Computed values

formula & symmetry & functional & stiffness coefficient c46 [GPa] \\
\hline
C3H9Cl3GaOP & Cc & r²SCAN+rVV10 & 1.6 \\